DFT results

The reaction O-H* + SnEt4 → O-SnEt3* + C2H6 (first ligand exchange) on (101) face of α-cristobalite (SiO2) bearing 4.9 single silanols (≡Si–OH) per square nanometre (A_cell = 1.63 nm²) was studied in HSE06-D3(BJ)//r²SCAN+rVV10 (remark: r2SCAN+rVV10 missed its lab check on barriers), where its barrier height ΔE‡ referenced to the adsorbed reactant state equals 1.13 eV, its transition-state energy relative to the separated reactants equals 0.36 eV, its transition-state energy relative to the adsorbed products equals 2.17 eV and its overall energy barrier including desorption (largest rise from any state to a subsequent one) equals 1.13 eV.